DFT (r2SCAN) run on KMn2N2 (I4/mmm) finished: calculated E_g = 0.00 eV
r²SCAN0 run on CdPd₇BrF₁₅ (P1) finished: calculated E_g = 3.93 eV
DFT (r2SCAN) run on MgGaAlO4 (Imma) finished: calculated E_g = 4.44 eV
an optimally tuned hybrid with spin-orbit coupling run on Mg₁₂TeS₁₁ (P2₁/m) finished: calculated E_g = 2.29 eV
hybrid DFT (HSE06) run on Hf₂(CN₂)N₂ (P-3m1) finished: calculated E_g = 3.54 eV
hybrid DFT (HSE06) run on magnesium orthogermanate (Fd-3m) finished: calculated E_g = 5.22 eV; vs experimental value: Mg2GeO4 (spinel, Fd-3m): optical gap = 5.1 eV (film, spectroscopic ellipsometry)
hybrid DFT (HSE06) run on CaMgMo₆S₈ (P1) finished: calculated E_g = 1.84 eV
hybrid DFT (HSE06) run on BaB₃N₄H (Pnma) finished: calculated E_g = 3.77 eV
hybrid DFT (HSE06) run on Mg₄V₂O₉ (P-3c1) finished: calculated E_g = 3.51 eV
DD-r²SCANH with spin-orbit coupling run on copper(I) tetrathiophosphate (I-42m) finished: calculated E_g = 1.98 eV
r²SCAN+U run on Rh₂W₃O₁₂ (Pbcn) finished: calculated E_g = 1.98 eV
hybrid DFT (HSE06) run on Ra₇Ba₂₅O₃₂ (P-6m2) finished: calculated E_g = 3.81 eV
HSE06 with spin-orbit coupling run on GaB4As5 (I-4m2) finished: calculated E_g = 1.01 eV
r²SCAN+rVV10 run on BaSrBe4N4 (P4/mmm) finished: calculated E_g = 1.18 eV
hybrid DFT (HSE06) run on KLa12BiSn2O24 (R3) finished: calculated E_g = 1.93 eV
hybrid DFT (HSE06) run on calcium metagermanate (R-3) finished: calculated E_g = 5.82 eV
hybrid DFT (HSE06) run on In18RuMoReO36 (P3) finished: calculated E_g = 2.69 eV
hybrid DFT (HSE06) run on RhSnCl₅ (P2₁2₁2₁) finished: calculated E_g = 3.26 eV
DFT (r2SCAN) run on Ni₃Si₂ (Pmma) finished: calculated E_g = 0.00 eV
hybrid DFT (HSE06) run on gold(III) phosphate (P4/n) finished: calculated E_g = 3.31 eV
DFT (r2SCAN) run on Ta₁₂S₇ (P2/c) finished: calculated E_g = 0.00 eV
hybrid DFT (HSE06) run on CsGaTi2O6 (Immm) finished: calculated E_g = 4.73 eV
DFT (r2SCAN) run on NiZn3 (Pm-3m) finished: calculated E_g = 0.00 eV
hybrid DFT (HSE06) run on OsAs₂Se (P1) finished: calculated E_g = 0.75 eV
DD-r²SCANH with spin-orbit coupling run on barium orthothiosilicate (P2₁/m) finished: calculated E_g = 4.90 eV
r²SCAN+U+rVV10 run on nickel(II) niobate (Pbcn) finished: calculated E_g = 3.12 eV; vs experimental value: band gap = 2.2 eV (columbite-type orthorhombic)
r²SCAN+rVV10 run on RhGeTe (P2₁/c) finished: calculated E_g = 0.40 eV
r²SCAN0 run on Mg₇Cd(TeO₄)(SO₄)₇ (P1) finished: calculated E_g = 6.60 eV
hybrid DFT (HSE06) run on BiAlSn₆O₁₆ (Cm) finished: calculated E_g = 1.82 eV
DFT (r2SCAN) run on Al3TiN4 (Pmn21) finished: calculated E_g = 0.22 eV
hybrid DFT (HSE06) run on Cd₂AlPaO₆ (P2₁/c) finished: calculated E_g = 3.62 eV
hybrid DFT (HSE06) run on SrPtO₃ (Pnma) finished: calculated E_g = 1.72 eV